Calculated properties

copper metasilicate (CuSiO3) [Pmma, #51], 2D sheet, 2-layer slab
functional: PBE+D3(BJ)
remark: not the ground state
ionization potential: 5.99 eV